crystal  symmetry  case  functional  electron affinity [eV]
zinc blende HgSe  #216  (110) surface plane, slab thickness = 17.4 Å  LDA  5.40